Calculations on the (11-20) surface plane of ScHf3C2S2 (#156) (8.4 Å thick film) with r²SCAN yield a density of states within about 0.2 eV of the Fermi energy of 0.415 states/eV per atom.

Calculations on the (1 0 0) surface plane of Au4In (#87) (6.6 Å thick film) with r²SCAN yield a theoretical band gap Eg of 0.00 eV.

Calculations on the (11-20) surface plane of CaCuSb (#194) (8.8 Å thick film) with r²SCAN yield a surface energy of 0.93 J m⁻².

Calculations on the (11-20) surface plane of VNiGa (#194) (8.2 Å thick film) with HSE (remark: doubtful: it includes the strain energy of another functional's geometry) yield a surface energy of 1.90 J m⁻².

With r²SCAN, we obtain for Sb substituting for Zn in Mg2HgZnS4 (I-42m) (1 in 5) (remark: doubtful: the moment doesn't fit the electron count, so bands are partly filled on this k-mesh) a total spin magnetic moment of the cell of 0.750 μB and a largest local magnetic moment (spin contribution) of 0.166 μB.

Calculations on a neutral Ge-on-Sn antisite (site 2 of 2) in SnGe2Si2 (Imm2) (30-atom cell, from the pure elements) with PET-OMAD-S (machine-learned potential) yield a formation energy E_f of -0.23 eV.

Calculations on the (0 0 1) surface plane of TiCoAl (#63) (10.0 Å thick film) with HSE yield a vacuum work function of 4.11 eV.

With HSE, we obtain for the (1 1 0) surface plane of YScN2 (#141) (6.6 Å thick film) an electron affinity χ of 1.59 eV.